Hf3N (R-3c) was studied in DFT-r2SCAN, where its CIELAB lightness L* equals 75, its a* value equals -1, its color parameter b* equals 1 and its C* equals 1.